According to MACE-MPA-0 (machine-learned potential), W2Ta3Ni (space group Cm) has a lowest optical phonon at the zone centre (negative if imaginary) of -33.39 cm⁻¹.

At the PBEsol level, ordered In0.2Ga0.8N (space group #8) shows a volume of 12.1 Å³/atom.

According to r2SCAN+rVV10, Nb2Mo2S7Se (space group P3m1) has a density of states within about 0.4 eV of the Fermi level of 0.359 states/eV per atom.

According to PBEsol, LiYbRhSb (space group #216) has a volume of 17.6 Å³/atom.

At the r2SCAN level, ordered Cd0.25Zn0.75S0.75Se0.25 (space group #160) shows a volume of 17.9 Å³/atom.

According to optB88-vdW, Ba2SrAl2SnSe9 (space group #164) (remark: doubtful: it includes the strain energy of another functional's geometry) has an energy of formation of -1.13 eV/atom.

According to HSE06, LiAgC2 (space group #187) (+3% biaxial strain parallel to (0001)) has a calculated band gap of 2.68 eV.

According to r2SCAN, Ti5MoRh4 (space group P4/mmm) has a density of states within about 0.2 eV of the Fermi level of 0.837 states/eV per atom.